First-principles data

DFT-PBEsol predicts that neutral Ca(Ba) in orthorhombic BaCaZnS3 [Cmcm] (36-atom supercell, referenced to the pure elements) has a defect formation energy of 0.78 eV.
vdW-DF2 gives rhombohedral La6RuIr2Rh [R3] a N(E) within ~0.4 eV of EF of 0.576 states/eV per atom.
DFT-r2SCAN predicts that monoclinic Sr3YPd8 [Cm] has a N(E) within ~0.4 eV of EF of 0.469 states/eV per atom.
DFT-r2SCAN predicts that Nb(Mg) in orthorhombic MgAl2O4 (magnesium aluminum oxide) [Cmcm] (site fraction 1/10) has a total spin moment ms of the cell of 1 μB and a highest spin magnetic moment among all atomic sites of 0.598 μB.
N12 predicts that S(As) (next to 3 Ga and 1 In) in triclinic In3Ga4As2Sb5 [P1] (site fraction 1/4) (remark: doubtful) has an energy of substitution of 0.07 eV.
HSE12s gives Pb substituting for Sn in SnHgS2 [P-3m1] (1 in 9) a calculated width of the largest electronic gap close to EF of 0.544 eV and a calculated HOMO-LUMO gap of 0.000 eV.
PET-OMAD-S (machine-learned potential) predicts that orthorhombic Hf3Cu4Si4 [Immm] has a formation energy per atom of -0.58 eV/atom.
DFT-HSE06 predicts that monoclinic Ni4Cu [C2/m] (remark: doubtful: the cell isn't fully relaxed) has a magnetic moment per atom of 0.72 μB/atom.
DFT-r2SCAN predicts that neutral V(Ti) (site 1 of 2) in tetragonal Ti3CrPt12 [P4/mmm] (32-atom supercell, referenced to the pure elements) has a defect formation energy of 3.85 eV.
DFT-PBEsol predicts that BaAgBiSe3 [P21/m] has a conduction-band effective mass of 0.27 m₀.
DFT-PBEsol gives neutral Rh(Ge) (9-fold site) in hexagonal BaRh6Ge4 [P-6m2] (33-atom supercell, referenced to the pure elements) a defect formation energy of 3.98 eV.
vdW-DF-cx gives Hg(Cd) (site 2 of 3) in monoclinic KLiCd3O4 [Cm] (with 6.67% mercury) a calculated width of the largest electronic gap close to EF of 0.765 eV and a calculated HOMO-LUMO gap of 0.765 eV.